DFT results

r2SCAN+rVV10 run on a single Ir adatom at a B step (with a triangular microfacet) of Ir(111) (remark: this method missed its lab check on metal adatoms; the program warned about an electronic state) finished: adatom binding energy at the foot of the step, relative to the free atom (negative if bound) = -6.666 eV
PBEsol run on diffusion of the N vacancy along the (10-11) twin boundary in WC-type TaN (remark: not checked against measurements) finished: segregation energy referenced to the identical defect in bulk TaN (negative values favor segregation) = -1.36 eV
ωB97X-D3(BJ) run on gaseous MoO2Cl(NMe2)⁻, doublet, anion of: chloro(dimethylamido)dioxomolybdenum finished: vibrational zero-point energy = 2.412 eV
r2SCAN+rVV10 run on CH4 on fluorinated monoclinic HfO2(001) with F_br at 7.6 nm⁻², coverage 0.95 per nm², intact (remark: not checked against measurements; one of several forms of this termination; the surface is metastable, as it has a lower form) finished: adsorption energy, defined as E(adsorbate/surface) − E(surface) − E(free adsorbate) = -0.29 eV
LAK on r2SCAN geometries run on amorphous InGaZnO4, O atom (bonded to 1 In and 2 Ga; 3.57 Å from the defect) at an O vacancy holding two H (charge +2; as one H on metal and a hydroxyl; the missing O was bonded to 2 In and 1 Ga; nearest metals Ga at 1.8 Å, In at 2.1 Å, In at 3.0 Å, Ga at 3.7 Å and Ga at 3.7 Å) (remark: such values missed their lab check; a learned potential made the glass; the sign means little, as η is near 1) finished: ¹⁷O quadrupolar coupling constant C_Q = -3.28 MHz
ωB97M-V//ωB97X-D3(BJ) run on gaseous TaCl5, name: tantalum pentachloride finished: Ta 5d weight in the excess-electron MO of the relaxed anion = 67 %, Cl 3p weight in the excess-electron MO of the relaxed anion = 25 %, proportion of the added electron's orbital lying outside the occupied shells of the free atoms at the optimized anion geometry = 7 %, RMS orbital radius of the additional electron in the relaxed negative ion = 1.7 angstrom
LAK + Landauer transport run on Cl at the (10-11)[1-210] symmetric tilt grain boundary in hcp Ru, substituting for Ru, 2.53 solute atoms per nm² (remark: the same calculation in r2SCAN missed its lab check on pure metals' clean boundaries; may not be converged) finished: impurity-induced excess boundary resistance (resistance × area) = 0.281 fΩ m², AR = 0.569 fΩ m², ⟨R⟩, average electron reflection probability = 48.1 %, Landauer conductance per unit area = 0.8455 ×10¹⁵ S/m²
harmonic transition-state theory on r2SCAN+rVV10//rev-vdW-DF2 run on Al–O bond cleavage in adsorbed AlO on Mo(111), leaving Al* and O* (remark: the same calculation in rev-vdW-DF2 missed its lab check on barriers; the barrier may be too low, as DFT didn't follow the whole path) finished: decadic logarithm of the forward rate coefficient in s⁻¹ at 200 °C = 3.5, decadic logarithm of the forward rate coefficient in s⁻¹ at 300 °C = 5.2, decadic logarithm of the forward rate coefficient in s⁻¹ at 400 °C = 6.4, lg(k_rev/s⁻¹) at 300 °C, site-normalised, unit coverages = 5.3